{"formula": "surface reaction TaBr₅* → TaBr₄* + Br* over Al-terminated Al₃Ta(110) with a preadsorbed Br density of 7.2 per nm²", "case": "A = 1.4 nm²", "xc": "harmonic transition-state theory on rev-vdW-DF2", "remark": "this method missed its lab check on clean surfaces' barriers; the surface itself rearranges; the layer has a lower arrangement that the search missed; the layer rearranges into a higher form than its reference, and a lower one may exist; may include a further rebuilding of the surface; only an estimate, as no saddle converged; may be too fast, as any rise to the separated fragments isn't counted", "log10 of the forward rate coefficient in s⁻¹ at 200 °C": 2.8, "log10 of the forward rate coefficient in s⁻¹ at 300 °C": 4.5, "log10 of the forward rate coefficient in s⁻¹ at 400 °C": 5.7}